GGA-PBEsol gives a Hg$_{\mathrm{Cu}}$ center in LuCu$_{2}$O$_{4}$ (I4$_{1}$/a) (substitution level 1/8) an energy of substitution of 1.53 eV.
BEEF-vdW gives CoNbGe$_{2}$ (P4/nmm) a near-Fermi-level density of states (DOS, window half-width ≈ 0.2 eV) of 0.553 states/eV per atom.